First-principles data

Formula	System	Method	Remark	Result
an isolated pair of neutral Mn and Zn atoms	lowest electronic state found, spin-unrestricted	scalar-relativistic r2SCAN	-	S² expectation value at an internuclear distance of 1.2 Å 1.00; S² expectation value at an internuclear distance of 1.3 Å 4.27; S² expectation value at an internuclear distance of 1.4 Å 4.32; S² expectation value at an internuclear distance of 1.5 Å 4.33; S² expectation value at an internuclear distance of 1.6 Å 8.94; S² expectation value at an internuclear distance of 1.8 Å 8.98
(2×1) Si(001) with H termination everywhere else	band of the O-H stretch of OH bonded to Ge (one mode per cell) at the reacting site after the step H2O(g) → OH* + H* (at the two atoms of one dimer (bare Ge and bare Ge)), 2.4 nm² surface cell	DFT-PBEsol	not checked against measurements; the product may have lower forms	integrated IR absorption intensity per cell, polarised along the surface normal 16 km/mol